Calculated properties

With r2SCAN+U shifted to the HSE06 gap, we obtain for Sr3LaMn2W2O12 (P1) a n at 589 nm along the indicatrix axis 21° from the crystallographic c axis of 2.29, a refractive index n at 46° from [100] (λ = 589 nm) of 2.34 and a principal refractive index at 589 nm (45° from b) of 2.48.

With r2SCAN shifted to the HSE06 gap, we obtain for Ag2GeTeO6 (R3, No. 146) a n⊥c (λ = 589 nm) of 2.09 and a refractive index along the c axis at 589 nm of 2.10.